Simulation summary

baddeleyite-type hafnium dioxide, defect pair of Si incorporated on the Hf sublattice and a vacancy on the Hf sublattice (SiHf–VHf), charge -3, spin 1/2, about C1 symmetry, nucleus: O with 4 Hf at 2.13 to 2.24 Å, 2.75 Å from the atom with the most spin by HSE06 hybrid DFT => ¹⁷O A-tensor eigenvalue of smallest magnitude -0.64 MHz, ¹⁷O HFC principal value A_ii (second largest in magnitude) -0.69 MHz, ¹⁷O A-tensor eigenvalue of largest magnitude -9.86 MHz, core-polarisation term of the isotropic ¹⁷O HFCC 2.23 MHz